DFT results

1. MnPt2Se6, neutral selenium on the platinum site (Se_Pt) in a sheet, 27 atoms/cell: mBEEF calculated max. energy gap near E_F 0.814 eV, calculated occupied-unoccupied gap 0.814 eV
2. SeSi2, neutral vacant silicon site (Va_Si) (next to 4 Si) in a sheet, 24 atoms/cell: HSE12s calculated max. energy gap near E_F 0.824 eV, calculated occupied-unoccupied gap 0.824 eV
3. CuF2O3W (space group P21/m, no. 11), nickel-on-copper substitution (Ni_Cu), substituted fraction x = 1/4: AK13 (remark: doubtful) calculated max. energy gap near E_F 1.036 eV, calculated occupied-unoccupied gap 1.036 eV
4. Cl6LiOs (space group C2/m, no. 12), neutral chlorine on the lithium site (Cl_Li), 32 atoms/cell: rVV10 calculated max. energy gap near E_F 0.366 eV, calculated occupied-unoccupied gap 0.366 eV
5. 6H-ZnS (space group P63mc), Hg substituting for Zn (site 1 of 3), 16.7% Hg: GLLB-SC calculated max. energy gap near E_F 2.013 eV, calculated occupied-unoccupied gap 2.013 eV [observed: undoped ZnS (6H, P63mc): band gap = 3.84 eV]
6. Cr2NiO6Ti (space group R3, no. 146), niobium-on-titanium substitution (Nb_Ti), substituted fraction x = 1/4: HSE06 calculated max. energy gap near E_F 3.032 eV, calculated occupied-unoccupied gap 0.599 eV, total magnetization of the cell 17 Bohr magnetons, largest local magnetic moment (spin contribution) 2.930 Bohr magnetons
7. AgCl3K (space group C2/c, no. 15), neutral vacant silver site (Va_Ag), 30 atoms/cell: PBE0-1/3 calculated max. energy gap near E_F 3.523 eV, calculated occupied-unoccupied gap 0.000 eV
8. SeTeTlY (space group P-6m2, no. 187): GW (G0W0 from r2SCAN) calculated max. energy gap near E_F 1.610 eV, calculated occupied-unoccupied gap 1.610 eV
9. Al2CaO4 (space group P21/m, no. 11), iron-on-aluminum substitution (Fe_Al) (site 1 of 2), substituted fraction x = 1/8: HSE06 calculated max. energy gap near E_F 3.881 eV, calculated occupied-unoccupied gap 3.881 eV, total magnetization of the cell 5 Bohr magnetons, largest local magnetic moment (spin contribution) 4.112 Bohr magnetons
10. F3Lu (space group Pm-3m, no. 221), neutral vacant lutetium site (Va_Lu), 32 atoms/cell: PBEsol calculated max. energy gap near E_F 5.569 eV, calculated occupied-unoccupied gap 0.830 eV
11. O3SnSr (space group Imma, no. 74), sulfur-on-oxygen substitution (S_O) (3-fold site), x_S = 2.78%: HSE06 calculated max. energy gap near E_F 3.002 eV, calculated occupied-unoccupied gap 3.002 eV [observed: undoped O3SnSr (Pnma): band gap = 4.16 eV]
12. Cd5Zn3Se6Te2 (space group R3m), neutral Te interstitial, 48-atom cell: HSE06 calculated max. energy gap near E_F 0.751 eV, calculated occupied-unoccupied gap 0.751 eV
13. AgO7ScV2 (space group C2, no. 5), molybdenum-on-vanadium substitution (Mo_V), substituted fraction x = 1/6: DD-RSH-CAM (remark: doubtful) calculated max. energy gap near E_F 3.105 eV
14. CuI2O6 (space group P21/m, no. 11), neutral vacant copper site (Va_Cu), 36 atoms/cell: r2SCAN+D3(BJ) calculated max. energy gap near E_F 1.662 eV, calculated occupied-unoccupied gap 0.247 eV
15. wurtzite-stannite CdCu2S4Si, tantalum-on-copper substitution (Ta_Cu), substituted fraction x = 1/8: HSE06 (remark: doubtful: the moment doesn't fit the electron count, so bands are partly filled on this k-mesh) calculated max. energy gap near E_F 1.363 eV, calculated occupied-unoccupied gap 0.000 eV, total magnetization of the cell 1.75 Bohr magnetons, largest local magnetic moment (spin contribution) 0.742 Bohr magnetons [observed: undoped CdCu2S4Si (wurtz-stannite, Pmn21): band gap = 2.45 eV (300 K, indirect)]
16. Ga3N2P (space group Cm, no. 8), antimony-on-nitrogen substitution (Sb_N) (site 3 of 4), substituted fraction x = 1/12: r2SCAN+D3(BJ)-ATM calculated max. energy gap near E_F 0.291 eV, calculated occupied-unoccupied gap 0.291 eV